DFT results

compound	case	theory	remark	result
aqueous [TeF2(OH)2]	seesaw, singlet	B3LYP-D4/C-PCM with no outer waters	-	highest harmonic frequency 3708 cm^-1
GaN in the NaCl (B1) structure containing 8.33% calcium and 8.33% germanium on the metal sites	zero external stress, random alloy modelled by one Ga40Ca4Ge4N48 SQS	DFT (PBEsol)	not checked against measurements	a-axis length 4.278 Å
β-Si3N4(0001) with NH2 and NH coverages of 6.0 and 6.0 nm⁻²	band of the N-H stretch of hydrogen-bonded NH2 bonded to two Si (the higher in wavenumber of 2 such; one mode per cell) at the reacting site before the step N-MoF5* + NH3 → N-MoF4(NH2)* + HF (earlier: MoF6 binds at N-H and loses F as HF; one surface proton had also moved), 1.5 nm² per periodic cell	r2SCAN+rVV10	-	average bond length for the stretching mode 1.044 Å; Cartesian IFC between the bonded atoms in the bond direction 29.1 eV/Å²; HB length (H...N) 1.80 Å
Ga-doped monoclinic Hf0.5Zr0.5O2 (P21/c) with Ga on 6.25% of cation sites and charge-compensating vacancies on 1.56% of O sites	zero external stress, random alloy modelled by one Hf15Zr15Ga2O63 SQS	DFT (LDA)	not checked against measurements	ΔE relative to the polar Pca2_1 phase -37.3 meV per formula unit
SiH3(NMe2) adsorbed on TiN(111), with a full layer of O in the places of the next N	coverage 1.08 per nm², intact	rev-vdW-DF2	not checked against measurements; an idealized termination; a bond of the surface opens	electronic adsorption energy ΔE_ads, exothermic negative -0.85 eV
Ge (Fd-3m) with Sn on 0.781% of the Ge sites (3.4×10²⁰ cm⁻³)	periodic array of neutral dopants, at the undoped r2SCAN lattice, no spin-orbit coupling, conduction band edge taken at L	LAK on r2SCAN geometries	not checked against measurements	free carriers per dopant in the host bands 0.00
threefold-coordinated Si atom (O_3≡Si•) near the interface of SiO2 on Si(001) (model 3)	3.6 Å into the amorphous SiO2 from interface 2, total charge 0, reaction: Si• + H2 → Si-H + H	r2SCAN + harmonic transition-state theory	one path at one site in one model; only H's modes are counted; no tunnelling; the same calculation in HSE06 missed its lab check	kH/kD for the forward reaction at 125 °C 5.1; kH/kD for the forward reaction at 400 °C 3.0; H/D KIE for the reverse step at 125 °C 2.3; H/D KIE for the reverse step at 400 °C 1.8
adsorbate-free Si(001)-(2×1)	reaction SiCl2(g) → SiCl2* (addition to dangling bonds; the Si atom bridges the two sites) at the two atoms of one dimer (bare Si and bare Si), in-plane supercell area 2.36 nm²	RPBE//r2SCAN+rVV10	not checked against measurements	ΔE_rxn from the separated reactants to the product -1.71 eV